DFT results

triclinic AgCuCdGeSe₃S [P1]
functional: r²SCAN+rVV10
mixing energy relative to AgCuCdGeSe₄ and AgCuCdGeS₄ in the I4̄ structure: 1.565 meV/atom